{"formula": "tetragonal (P42/nmc) HfO2 with Nd on 6.25% of the cation sites and compensating vacancies on 1.56% of the O sites", "case": "clamped to the polar phase's (111) plane at -2% biaxial strain, in its own lowest orientation, one quasi-random Hf30Nd2O63 cell", "xc": "HSE06 on r2SCAN+rVV10 geometries", "remark": "not checked against measurements; the tetragonal cell is distorted, and is tetragonal only on average; 4f levels left out", "computed band-gap energy (counting any defect levels) [eV]": 5.84}
{"formula": "180° ferroelectric domain wall parallel to (010) in the polar orthorhombic (Pca2_1) phase of HfO₂", "case": "0% a-axis and +3% b-axis strain transverse to the polar axis, tetragonal pattern maintained, polar layers half a cell out of registry", "xc": "r2SCAN+rVV10", "remark": "not checked against measurements", "computed band-gap energy (of a single domain, on the supercell's k-mesh) [eV]": 4.90, "computed band-gap energy (with the walls, on the supercell's k-mesh) [eV]": 4.87, "VBM energy measured from the VBM of a single domain [eV]": 0.04, "conduction band offset relative to a single domain [eV]": 0.01}
{"formula": "P42/nmc tetragonal ZrO₂, Gd on 6.25% of cation sites, compensating O vacancies on 1.56% of O sites", "case": "in-plane cell vectors of the polar phase's (111) plane scaled by -1% biaxial strain, own orientation of lowest energy, one special quasi-random Zr₃₀Gd₂O₆₃ cell", "xc": "DFT-LDA", "remark": "not checked against measurements; 4f levels left out", "computed band-gap energy (counting any defect levels) [eV]": 3.91}
{"formula": "Ruddlesden-Popper Sr2TiO4 with 2 Pb for Sr in 4 formula units", "case": "lowest arrangement found, stress-free, space group P-1", "xc": "DD-PBE0 on r2SCAN+rVV10 geometries", "remark": "not checked against measurements", "computed band-gap energy [eV]": 2.76}
{"formula": "Ca-doped wurtzite Al₀.₆₇Sc₀.₃₃N with 12.5% cation substitution and compensating N vacancies on 4.17% of N sites", "case": "stress-free, Al₂₆Sc₁₆Ca₆N₄₆ SQS supercell, one configuration", "xc": "hybrid DFT (HSE06)", "remark": "this method missed its lab check", "computed band-gap energy (counting any defect levels) [eV]": 2.78}
{"formula": "perovskite SrTiO3 with 2 Sn for Ti in 8 formula units", "case": "one quasi-random cell, stress-free, space group Cmc21", "xc": "DFT-LDA", "remark": "not checked against measurements", "computed band-gap energy [eV]": 2.10}
{"formula": "Mg and Ti co-doped wurtzite GaN (16.7% and 16.7% of cation sites, respectively)", "case": "stress-free, Ga₃₂Mg₈Ti₈N₄₈ SQS supercell, one configuration", "xc": "hybrid DFT (HSE06)", "remark": "this method missed its lab check", "computed band-gap energy (counting any defect levels) [eV]": 2.86}
{"formula": "(Zn, Ti) co-doped layered hexagonal GaN with 25% Zn and 25% Ti on the cation sites, layers held flat", "case": "stress-free, Ga₂₄Zn₁₂Ti₁₂N₄₈ SQS supercell, one configuration", "xc": "DFT (r2SCAN)", "remark": "the same calculation in HSE06 missed its lab check", "computed band-gap energy (counting any defect levels) [eV]": 1.04}